Simulation summary

According to HSE06-D3(BJ)//r2SCAN+rVV10, the reaction O-H* + ZnEt2 → O-ZnEt* + C2H6 (first ligand exchange) on hydroxylated monoclinic ZrO2(001), with 7.5 bridging OH per nm² (1.07 nm² cell) has a position of the reacted slab's lowest empty electronic state relative to E_vac after release of any product gas of -2.45 eV.